Crystal	Space group	System	Functional	Remark	Substitution energy E_sub [eV]
CuSbTe	P213	Cl incorporated on the Te sublattice, 1 of 8 replaced	HSE	-	-0.20
ε-indium monoselenide	-	Cd incorporated on the Se sublattice (site 1 of 2), 1 of 16 replaced	rVV10	doubtful	1.97
Ga6P5As	P31m	S substituting for P (site 2 of 2), 1 in 15	r2SCAN+D3(BJ)-ATM	doubtful	0.52
IrPd7	Fm-3m	Li substituting for Ir, 1 in 4	r2SCAN+rVV10	-	-0.94
chromium aluminum carbide (Cr2AlC)	R3m	vanadium incorporated on the Cr sublattice (site 2 of 2), 1 of 14 replaced	MACE-MPA-0 (machine-learned potential)	-	-0.66
AgHg2GaS4	I-42m	Pb substituting for Ag, 1 in 4	r²SCAN	-	0.64
ordered AlP0.5Sb0.5	I-42d	Sn incorporated on the Sb sublattice, 1 of 16 replaced	MACE-MPA-0 (machine-learned potential)	-	0.74
MgAu6	P4/mmm	In substituting for Au (8-fold site), 1 in 24	PET-OMat-S (machine-learned potential)	-	-0.56
MgCdZnSe3	P3m1	I substituting for Se (next to 1 Cd and 3 Mg), 1 in 12	r2SCAN+D3(BJ)	-	1.92
Al3As2Sb	P1	Sn incorporated on the Al sublattice (site 4 of 6), 1 of 12 replaced	TPSS	doubtful: it includes the strain energy of another functional's geometry	1.29
Ca2Au3Ga4Al	C222	Sn incorporated on the Ga sublattice (site 2 of 3), 1 of 12 replaced	HSE	-	0.22
ScIn2AlO6	C2/m	As incorporated on the O sublattice (3-fold site), 1 of 24 replaced	LDA	doubtful: it includes the strain energy of another functional's geometry	6.76